| compound | symmetry | functional | result |
|---|---|---|---|
| C2MoSi | R3m, no. 160 | GGA-PBEsol | energy of formation 0.28 eV/atom |
| Al3Ru2 | I4/mmm, no. 139 | PET-MAD-S 1.6 (machine-learned potential) | volume 13.6 Å³/atom |